When a surface Ta atom (bonded to 6 C; 2.3 Å below the surface's top heavy atom; one of 13 alike) of bare TaC(100) surface is calculated with r2SCAN+rVV10, the shortest bond length Ta-C is 2.17 Å and the longest bond length Ta-C is 2.32 Å.